r2SCAN predicts that a (10-11)-oriented Ba3YIr2O9 surface in P63/mmc (top layer BaO, then Ba2O6 and, on the other side, top layer BaO, then Y and Ba2O6) has a surface energy averaged over both terminations of 1.25 J m⁻² and a mean tensile surface stress τ (in-plane average) of 0.8 N/m.